Calculated properties

ZnCdO2 (P-4m2, no. 115), (001) in-plane biaxial strain of -2.4% | LDA | volume 13.2 Å³ per atom
GeZr2O6 (C222, no. 21) | rigid-ion Morse (force field) (remark: without LO-TO splitting) | highest zone-center phonon 1044 cm⁻¹
AlZnPdY (F-43m, no. 216) | PBE | volume 18.3 Å³ per atom
CdI2-type NiO2 | PBE+D3(BJ) | formation energy -0.69 eV per atom